DFT results

Si$_{3}$N$_{4}$/Si(001) interface, Si atom (bonded to 4 Si at 2.36 to 2.60 Å; 2.2 Å from the defect's centre; 7.9 Å into the Si from the other interface) at a Si vacancy (charge -2; 9.3 Å into the Si from the interface) in a stack | DFT-HSE06 (remark: one small model of the interface) | ground-state intrinsic atomic orbital charge q$_{IAO}$ of Si: -0.10 e